First-principles data

bixbyite In2O3 [Ia-3], complex formed by a gallium-for-indium substitution and an aluminum-for-indium substitution, net charge +1, electron spin 1/2, host In sites with 6 bonds to O averaging 2.18 Å and 6 averaging 2.19 Å, symmetry close to C1 / r2SCAN on HSE06 geometries / combined contribution of all aluminum atoms to the net spin magnetisation -0.01 electrons / combined contribution of all gallium atoms to the net spin magnetisation -0.01 electrons / combined contribution of all indium atoms to the net spin magnetisation -0.02 electrons / combined contribution of all oxygen atoms to the net spin magnetisation 1.03 electrons
m-ZrO2, palladium-for-zirconium substitution, overall spin moment 1 μB when the defect charge is -1, 0 μB when it is -2, metastable arrangement when it is -1 / HSE06 (remark: the carrier changes its orbital on the way; from an extrapolated curve; such barriers missed their lab check, and real ones can be far lower) / classical activation energy for electron capture at charge -1, from the CC diagram 0.67 eV
Mg-Ti co-doped h-BN-like GaN (16.7% Mg, 16.7% Ti of cation sites), constrained to be planar, εxx = εyy = -2% referred to the wurtzite phase's (0001) plane, one SQS realization, Ga32Mg8Ti8N48 / r²SCAN (remark: not checked against measurements) / lattice parameter a 3.170 Å / unit-cell edge c 5.153 Å
Ge(111):H with one H on every top-layer Ge atom, after uptake of 1.6 HF per nm², periodic surface cell, 1.25 nm² in area / r2SCAN+rVV10 (remark: a rebuilt layer, which a real surface needn't reach; from a provisional projection) / pre-modification mean ICOHP of the Ge-Ge back bonds that survive, at surface Ge that becomes bonded to 1 added F -5.29 eV / ⟨ICOHP⟩ of intact Ge–Ge backbonds, after modification, surface Ge with 1 added F -5.29 eV
Br-terminated Si(100)-(2×1) (one Br per dimer atom), one impact of a neutral 25 eV Xe atom, at normal incidence onto a 0 K slab, aimed 0.1 Å from the highest Si, flight line 0.77 Å from Br (height 2.1 Å above the top) and 0.10 Å from Si (at the top) / r2SCAN+rVV10 on r2SCAN geometries (remark: not checked against measurements; one trajectory, not a mean) / permanent energy change of the relaxed substrate and any sputtered or scattered species at rest, referenced to the unbombarded substrate and free projectile 5.81 eV
transition state of the gas-phase oxidative addition Ru(cod)(CO)2 + CH4 → RuH(CH3)(cod)(CO)2, singlet path; cod: 1,5-cyclooctadiene / ωB97X-D3(BJ) / magnitude of the imaginary wavenumber 1005 cm^-1 / q_Hirshfeld (first reactant fragment) 0.09 e
bare Rh(111), band of the Rh-O stretch of O bonded to Mo and Rh (one mode per cell) at the reacting site after the step MoO2Cl* → MoO2* + Cl* (earlier: MoO2Cl2 dissociates at its bond to Cl), 1.0 nm² cell / r2SCAN+rVV10 (remark: not checked against measurements; the product may have lower forms) / IR intensity per cell with the field normal to the surface 5.7 km/mol
rutile SnO2 [P42/mnm], Cr on Sn's site, net spin 1 μB at charge +1 and 2 μB at charge 0 / HSE06 (remark: the spin is unsure; such energies were too low in their lab check) / vertical photoluminescence energy for electron capture at charge +1 1.62 eV / vertical photoionization energy for hole emission from charge state +1 1.24 eV
uncovered (0001) face of ruthenium, band of the C-C stretch of CH3 bonded to C (the 2nd highest in wavenumber of 3 such; 2 modes per cell) at the reacting site after the step Cu(acac)2 → Cu(acac)* + acac*, computational cell 1.0 nm² in area / r2SCAN+rVV10 (remark: not checked against measurements; the product may have lower forms) / IR intensity per cell with the field normal to the surface 0.8 km/mol
aqueous conversion of [Hf(C6H10NO4)(OH)(H2O)2] (distorted capped trigonal prismatic, singlet, ligand bound by 2 alcohol O, 1 amine N and 1 carboxyl O) to [Hf(C6H11NO4)(OH)2] (octahedral, singlet, ligand bound by 1 alcohol O, 1 alcohol OH, 1 amine N and 1 carboxyl O, protonated at coordinated alcohol O), balanced by liquid water; ligand, in any protonation state: bicinate / LC-ωPBE-D3(BJ)/SMD//B3LYP-D4 with no outer waters (remark: not checked against measurements) / ΔG° at 25 °C -10.2 kJ/mol
hydroxylated (0001) surface of hexagonal La2O3 with 10.0 OH groups per square nanometer, band of the O-H stretch of hydrogen-bonded OH bonded to Hf and two La (one mode per cell) at the reacting site after the step O-HfCl3* + H2O → O-HfCl2(OH)* + HCl (earlier: HfCl4 binds at O-H and loses Cl as HCl), computational cell 1.2 nm² in area / rev-vdW-DF2 (remark: not checked against measurements; one of several forms of this termination; the product may have lower forms) / IR intensity per cell with the field normal to the surface 0.3 km/mol
rhombohedral LaAlO3 [R-3c], complex formed by the oxygen vacancy and a hafnium-for-aluminum substitution, lowest-energy configuration for each charge state / HSE06 (remark: rough, as the host's stress is far from linear; the supercell may bias an open shell's anisotropy; not checked against measurements) / formation enthalpy change ΔHf of the defect (q = -1, EF = E_VBM) at -1.5% hydrostatic volumetric strain 254 meV / formation enthalpy change ΔHf of the defect (q = -1, EF = E_VBM) at +1.5% hydrostatic volumetric strain -251 meV / formation energy at +2% (001) biaxial strain relative to the unstrained crystal, charge state -1, Fermi level at the valence band maximum -643 meV
amorphous In-Zn oxide (In:Zn = 1:1), O atom (neighbours Zn at 1.94 Å (which has 4 O), Zn at 2.02 Å (4 O), In at 2.17 Å (6 O), In at 2.47 Å (4 O); 3.9 Å from the defect) at an O vacancy holding one H (charge -1; as H on metal; the missing O was bonded to 1 In and 2 Zn; nearest metals Zn at 1.7 Å, In at 1.9 Å, Zn at 2.0 Å, Zn at 3.1 Å and Zn at 3.4 Å) / LAK ΔSCF on r2SCAN geometries (remark: not checked against measurements; a learned potential made the glass; it may ionize in a larger cell; metals trap two of the electrons, and in HSE06 such forms are almost never as stable as charge +1; without the cell's charged background, about 0.2 eV higher per unit of positive charge) / ΔEB(O 1s) with respect to the pristine-film O average -0.46 eV
a-GaZnO (Ga:Zn = 5:1), O atom (bonded to 3 Ga; 3.35 Å from the defect) at interstitial H (charge -1; as a hydroxyl; nearest metals Ga at 2.3 Å, Ga at 2.3 Å, Zn at 3.0 Å, Ga at 3.0 Å and Ga at 3.1 Å) / r²SCAN (remark: not checked against measurements; a learned potential made the glass; the structure isn't a minimum in HSE06; metals trap two of the electrons; without the cell's charged background, about 0.2 eV higher per unit of positive charge; with the core hole its sign may differ) / O 1s binding energy shift in the initial-state approximation, relative to the O mean in the pristine film -0.61 eV / O 1s binding energy shift in the initial-state approximation, relative to the same atom without the defect -0.25 eV
short-circuited Ir(111)/wurtzite Al0.86B0.14N(0001)/Ir(111) capacitor, 8 cation layers thick, ordered alloy with zigzag minority-cation chains, fcc Ir strained to match the film, abrupt interfaces, single domain, layers numbered from the interface the polarization points away from / r2SCAN+rVV10 (remark: not checked against measurements) / LDOS at EF (cation plane 1) 0.011 per eV per cation / LDOS at EF (cation plane 2) 0.0014 per eV per cation / LDOS at EF (cation plane 3) 0.00015 per eV per cation / LDOS at EF (cation plane 4) 2.2e-05 per eV per cation / LDOS at EF (cation plane 5) 5e-05 per eV per cation / LDOS at EF (cation plane 6) 0.00043 per eV per cation
cyclo[C(CHO)CHCHCHCH]_ad + O_ad → cyclo[C(CO)CHCHCHCH]_ad + OH_ad on the (100) surface of Ir / harmonic transition-state theory on r2SCAN+rVV10//rev-vdW-DF2 (remark: the same calculation in rev-vdW-DF2 missed its lab check on barriers) / 200 °C forward rate constant per site at unit coverages, log10(k/s⁻¹) 6.0 / 300 °C forward rate constant per site at unit coverages, log10(k/s⁻¹) 7.1 / 400 °C forward rate constant per site at unit coverages, log10(k/s⁻¹) 8.0 / base-10 logarithm of the per-site reverse rate constant in s⁻¹ at 300 °C and unit coverages 4.8
polar orthorhombic ZrO2 (space group 29) with cation-site Sc at 12.5% and compensating O vacancies on 3.12% of the O sublattice, Zr28Sc4O62 SQS (one configuration), (001) film, in-plane strain +2% biaxial, single domain, long axis labelled 1, polarization axis labelled 3 with its sense taken from the fluorite parent / LDA (remark: not checked against measurements) / C44 64 GPa / C55 52 GPa / C66 77 GPa
alpha-Al2O3 [R-3c], Mg on Al's site next to Zr on Al's site, charge -1, spin 1/2, about C1 symmetry, nucleus: Mg with 6 O at 1.92 to 2.13 Å, part of the defect, 2.83 Å from the atom with the most spin / PBEsol on HSE06 geometries (remark: the isotropic part lacks core polarization) / A_iso(²⁵Mg) 0.02 MHz / ²⁵Mg axial hyperfine parameter b (A∥ = a + 2b) -0.21 MHz
gaseous ZrI3, name: zirconium triiodide / binary-encounter-Bethe (BEB) theory on G0W0 levels//ωB97X-D3(BJ) (remark: not checked against measurements) / total ionisation cross section σ_ion for 50 eV electrons 21.5 Å² / total ionisation cross section σ_ion for 70 eV electrons 21.0 Å² / total ionisation cross section σ_ion for 100 eV electrons 19.2 Å² / total ionisation cross section σ_ion for 200 eV electrons 13.9 Å² / total ionisation cross section σ_ion for 500 eV electrons 7.65 Å² / total ionisation cross section σ_ion for 1000 eV electrons 4.51 Å²
wurtzite GaN [P63mc], complex formed by a lithium-for-gallium substitution and an iron-for-gallium substitution, charge state -1, S = 3, approximately Cs symmetry / HSE06 (remark: a state with opposed spins is lower; not HSE06's ground state) / combined contribution of all iron atoms to the net spin magnetisation 4.11 electrons / combined contribution of all gallium atoms to the net spin magnetisation 0.09 electrons / combined contribution of all lithium atoms to the net spin magnetisation 0.03 electrons / combined contribution of all nitrogen atoms to the net spin magnetisation 1.77 electrons
cubic Y2O3 [Ia-3], Ni on Y's site, charge +1, on the Y site with 6 O at 2.28 Å, atom: O with 1 Ni at 1.99 Å and 3 Y at 2.33 to 2.36 Å, 2.0 Å from the defect / PBEsol ΔSCF on r2SCAN geometries (remark: such values missed their lab check) / O 1s core-level shift (CLS) referenced to the ideal bulk crystal 0.19 eV
Mg-doped InAlP2 (P-4m2, 6.25% of Al sites substituted, 6.8×10²⁰ cm⁻³), ordered alloy, neutral dopants in a periodic supercell, undoped r2SCAN lattice parameters, without SOC / HSE06 on r2SCAN geometries (remark: this method missed its lab check) / calculated ΔEg on doping (host-like band edges) -0.027 eV
non-crystalline Ga2O3, Ga atom (bonded to 4 O at 1.82 to 1.86 Å), no defects, quench #5 / HSE06 on r2SCAN geometries (remark: such values missed their lab check; a learned potential made the glass) / C_Q(⁷¹Ga) 11.8 MHz
tetragonal HfO2, cobalt interstitial defect / r²SCAN (remark: this charge state isn't settled) / Bader charge on Co for defect charge state q = 0 0.45 e / Bader charge on Co for defect charge state q = -3 -0.55 e